Simulation summary

Compound & Symmetry & Method & Electric field gradient Vzz at As [×10²¹ V/m²] & EFG asymmetry parameter η at the As site & Magnitude of CQ(As) [MHz] & Highest ν_NQR(As) [MHz] & Electric field gradient Vzz at H [×10²¹ V/m²] & EFG asymmetry parameter η at the H site \\
\hline
Mg2AsH & P21/m, #11 & r2SCAN & -0.142 & 0.83 & 1.07 & 0.594 & 1.08 & 0.06 \\